At the r²SCAN on HSE06 geometries level, a substitutional P impurity at the N site (P_N) in β-Si₃N₄ (charge +1, spin 1/2, on the N site with 3 Si at a mean 1.73 Å, about C3h symmetry, nucleus: N with 3 Si at 1.71 to 1.74 Å, 2.99 Å from the atom with the most spin, mean of 6 alike) (remark: this charge is never the stable one) shows a quadrupole coupling eQVzz/h of ¹⁴N of -2.07 MHz and a net spin on the atom (in its Voronoi cell) of 0.012 electrons.

According to r²SCAN on HSE06 geometries, Ge on N's site in wurtzite GaN (P63mc) (charge +2, spin 3/2, about C3v symmetry, nucleus: N with 4 Ga at 1.90 to 1.96 Å, 3.32 Å from the atom with the most spin, mean of 3 alike) has a quadrupole coupling eQVzz/h of ¹⁴N of 0.45 MHz and a net spin on the atom (in its Voronoi cell) of 0.079 electrons.

According to r²SCAN on HSE06 geometries, the H-N pair (Hᵢ–Nᵢ) in aluminum nitride AlN (charge -1, spin 1/2, about Cs symmetry, nucleus: N with 1 H at 1.01 Å and 3 Al at 1.78 to 1.95 Å, part of the defect, 2.0 Å from the atom with the most spin) (remark: this charge is never the stable one) has a quadrupole coupling eQVzz/h of ¹⁴N of 3.76 MHz and a net spin on the atom (in its Voronoi cell) of 0.174 electrons.

At the r²SCAN on HSE06 geometries level, a substitutional Zn impurity at the Si site (Zn_Si) in sinoite (Si₂N₂O) (charge 0, spin 1, about C1 symmetry, nucleus: N with 2 Si at 1.66 to 1.67 Å and 1 Zn at 1.92 Å, 3.03 Å from the atom with the most spin) shows a quadrupole coupling eQVzz/h of ¹⁴N of -1.86 MHz and a net spin on the atom (in its Voronoi cell) of 0.084 electrons.

According to r²SCAN on HSE06 geometries, a substitutional O impurity at the N site (O_N) in h-BN (P6₃/mmc) (at the measured lattice, charge 0, spin 1/2, about Cs symmetry, nucleus: N with 3 B at 1.44 to 1.45 Å, 3.7 Å from the atom with the most spin) has a quadrupole coupling eQVzz/h of ¹⁴N of -0.04 MHz and a net spin on the atom (in its Voronoi cell) of 0.001 electrons.